Calculated properties

At the DFT-HSE06 level, CuCd$_{2}$BaO$_{4}$ (Amm2, no. 38) shows a computed band gap of 0.00 eV.